First-principles data

Calculations on AlLaPd2Sn (P4/nmm, tetragonal) with r²SCAN yield an absolute value of eQV_zz/h at the aluminum nucleus of 4.36 MHz, a max. NQR freq. (Al) of 1.31 MHz, a main component Vzz of the EFG tensor at Sn of -15.0 ×10²¹ V/m² and a ηQ(Sn) of 0.00. Calculations on C3Ta2Zr (Immm, orthorhombic) with r²SCAN yield an absolute value of eQV_zz/h at the tantalum nucleus of 320 MHz and a max. NQR freq. (Ta) of 65.6 MHz. With r²SCAN, we obtain for Al3HfNi4 (P4/mmm, tetragonal) an absolute value of eQV_zz/h at the nickel nucleus of 3.50 MHz and a max. NQR freq. (Ni) of 1.75 MHz. With r²SCAN, we obtain for InAlP2 (I-42d) an absolute value of eQV_zz/h at the aluminum nucleus of 1.12 MHz, a max. NQR freq. (Al) of 0.336 MHz, a main component Vzz of the EFG tensor at P of -2.13 ×10²¹ V/m² and a ηQ(P) of 0.68. Calculations on Ge4La2PdZn3 (P-4m2, tetragonal) with r²SCAN yield an absolute value of eQV_zz/h at the palladium nucleus of 38.2 MHz and a max. NQR freq. (Pd) of 11.5 MHz. Calculations on IO6PdSr (C2, monoclinic) with r²SCAN yield an absolute value of eQV_zz/h at the iodine nucleus of 60.9 MHz and a max. NQR freq. (I) of 17.7 MHz. With r²SCAN, we obtain for Cu2HfMg (P4/mmm, tetragonal) an absolute value of eQV_zz/h at the hafnium nucleus of 527 MHz, a max. NQR freq. (Hf) of 113 MHz, a main component Vzz of the EFG tensor at Cu of 0.45 ×10²¹ V/m², a ηQ(Cu) of 0.00, an absolute value of eQV_zz/h at the copper nucleus of 2.37 MHz and a max. NQR freq. (Cu) of 1.19 MHz. With r²SCAN, we obtain for LaNRu2Si2 (I4/mmm, tetragonal) an absolute value of eQV_zz/h at the nitrogen nucleus of 0.045 MHz and a max. NQR freq. (N) of 0.033 MHz. Calculations on Mg2PdZn (Cmcm, orthorhombic) with r²SCAN yield an absolute value of eQV_zz/h at the palladium nucleus of 54.0 MHz, a max. NQR freq. (Pd) of 15.2 MHz, a main component Vzz of the EFG tensor at Zn of -8.10 ×10²¹ V/m², a ηQ(Zn) of 0.64, an absolute value of eQV_zz/h at the zinc nucleus of 23.9 MHz and a max. NQR freq. (Zn) of 6.71 MHz. Calculations on BiCoF6 (P-1, triclinic) with r2SCAN+U yield an absolute value of eQV_zz/h at the cobalt nucleus of 244 MHz and a max. NQR freq. (Co) of 52.3 MHz. Calculations on CeCoGa (C2/m, monoclinic) with r²SCAN yield an absolute value of eQV_zz/h at the gallium nucleus of 25.6 MHz and a max. NQR freq. (Ga) of 14.7 MHz. With r²SCAN, we obtain for γ-sodium molybdate an absolute value of eQV_zz/h at the molybdenum nucleus of 2.92 MHz, a max. NQR freq. (Mo) of 0.819 MHz, a main component Vzz of the EFG tensor at O of -1.41 ×10²¹ V/m², a ηQ(O) of 0.88, an absolute value of eQV_zz/h at the oxygen nucleus of 0.871 MHz and a max. NQR freq. (O) of 0.235 MHz.